With r2SCAN meta-GGA, we obtain for cubic tantalum (Im-3m, no. 229) (shear plane (112), shear direction [-1-11], remaining stresses zero) (remark: past the first instability in r2SCAN) a smallest tantalum–tantalum separation at maximum stress between atoms that were neighbours at zero strain of 2.76 Å and a longest Ta–Ta bond length at peak stress (bonds as defined in the unstrained crystal) of 3.63 Å.